First-principles data

1. HfF4(100) facet, ligand transfer F* + Zn(C2H5)2 → C2H5* + ZnF(C2H5), which hands C2H5 to a top Hf atom (originally bonded to 6 F), 1.52 nm^2 surface supercell: r2SCAN+rVV10 bond length of the newly formed C–Hf bond in the product state 2.15 Å